## tetragonal Li2GeSi (I-4)
DFT-HSE06 results
computed electronic band gap: 0.00 eV

## orthorhombic Na3RhF6 (Fddd)
DFT-r2SCAN results
computed electronic band gap: 2.46 eV

## orthorhombic ZnBe2Pt2S5 (Imm2)
HSEsol results
computed electronic band gap: 2.52 eV

## hexagonal Ti2Cr2AlC3 (P6_3/mmc)
DFT-r2SCAN results
computed electronic band gap: 0.00 eV